We ran r²SCAN on Ge on Al's site next to a vacancy of Al in α-Al2O3 [R-3c] (in its lowest form at each charge) (remark: not checked against measurements) and found that its min eig(Pij), elastic dipole tensor, q = -2, EF − E_VBM = 0 (positive for expansion) is 1.1 eV, its intermediate principal value of the elastic dipole tensor (positive = expansive) for charge state -2, Fermi level at the VBM is 11.3 eV and its elastic dipole tensor, max. principal value (q = -2, EF at VBM, > 0 for expansion) is 11.3 eV.
When a Ti substitutional on Hf adjacent to a N substitutional on O in ordered Hf0.5Zr0.5O2 [Pc] (ordered alloy, ground-state structure in each charge state) is calculated with r²SCAN (remark: not checked against measurements), the min eig(Pij), elastic dipole tensor, q = -1, EF − E_VBM = 0 (positive for expansion) is -4.2 eV, the intermediate principal value of the elastic dipole tensor (positive = expansive) for charge state -1, Fermi level at the VBM is -1.8 eV and the elastic dipole tensor, max. principal value (q = -1, EF at VBM, > 0 for expansion) is 1.5 eV.
When Nb on Hf's site in monoclinic HfO2 [P21/c] (in its lowest form at each charge) is calculated with DD-r²SCAN (remark: the supercell may bias an open shell's anisotropy; not checked against measurements), the lowest principal value of the force dipole tensor at defect charge q = 0 (positive when it dilates the crystal) is -4.1 eV, the intermediate principal elastic dipole component, charge 0 (sign convention: positive = expansive) is -1.6 eV and the highest principal component of the elastic dipole tensor, P_max (charge state 0, positive for expansion of the host) is 0.0 eV.
When an O substitutional on As adjacent to a Ga antisite on the As site in zinc-blende gallium(III) arsenide [F-43m] (most favourable atomic arrangement for each defect charge) is calculated with r²SCAN, the lowest principal value of the force dipole tensor at defect charge q = 0 (positive when it dilates the crystal) is -11.1 eV, the intermediate principal elastic dipole component, charge 0 (sign convention: positive = expansive) is -7.8 eV and the highest principal component of the elastic dipole tensor, P_max (charge state 0, positive for expansion of the host) is 5.1 eV.